Relaxed structures from a DFT study of the gas-phase protolysis Sc(CH3O)2Br + CH3OH → Sc(CH3O)3 + HBr

They can include metastable forms and fragments. Learned potentials proposed many of the starting structures.

A free molecule (1 Br, 2 C, 6 H, 2 O and 1 Sc atoms, singlet), relaxed in ωB97X-D3(BJ):
12
pbc="F F F"
Sc 1.021 -0.213 -0.651
Br 3.083 -0.648 -1.97
C -0.677 -2.581 0.77
H -1.516 -2.121 1.321
H -0.066 -3.158 1.486
H -1.094 -3.287 0.03
O 0.1 -1.607 0.135
C -0.19 2.763 -0.216
H -1.104 2.673 0.398
H -0.46 3.244 -1.172
H 0.518 3.425 0.312
O 0.386 1.509 -0.443

A free molecule (3 C, 9 H, 3 O and 1 Sc atoms, singlet), relaxed in ωB97X-D3(BJ):
16
pbc="F F F"
Sc -0.007 0.001 -0.011
C 0.635 -2.844 1.465
H 0.133 -3.685 0.952
H 1.721 -3.055 1.471
H 0.286 -2.834 2.515
O 0.36 -1.635 0.831
C -2.731 1.643 0.745
H -2.506 2.698 0.987
H -3.45 1.639 -0.095
H -3.235 1.194 1.621
O -1.572 0.944 0.415
C 2.099 1.2 -2.206
H 2.863 0.446 -2.472
H 2.626 2.089 -1.813
H 1.582 1.501 -3.136
O 1.197 0.699 -1.27

The reactants' complex (1 Br, 3 C, 10 H, 3 O and 1 Sc atoms, singlet), relaxed in ωB97X-D3(BJ):
18
pbc="F F F"
Sc 0.8 -0.421 0.362
Br 3.149 -1.196 -0.196
C -0.916 -2.052 2.583
H -1.642 -2.757 2.14
H -1.478 -1.32 3.192
H -0.256 -2.625 3.26
O -0.174 -1.415 1.589
C 0.072 2.74 0.407
H -0.642 2.871 1.24
H -0.407 3.129 -0.512
H 0.958 3.367 0.614
O 0.432 1.403 0.251
C -0.21 -0.015 -2.634
H -1.108 0.434 -2.192
H 0.547 0.768 -2.785
H -0.468 -0.496 -3.589
O 0.261 -1.005 -1.7
H 1.082 -1.409 -2.028
